Computed values

When YMoF6 (space group Fm-3m) is calculated with DFT-r2SCAN, the volume is 18.8 Å³/atom.